DFT results

formula  symmetry  system  method  remark  result
NaFeF3  Cmcm  at 300 K  r2SCAN+U  -  frequency at 50% cumulative lattice thermal conductivity for 100 nm grains 89 cm-1; frequency at 90% cumulative lattice thermal conductivity for 100 nm grains 296 cm-1
In7Te  Fm-3m  -  r2SCAN meta-GGA  has imaginary modes; without LO-TO splitting  highest phonon wavenumber at q = 0 (without LO–TO splitting) 105 cm-1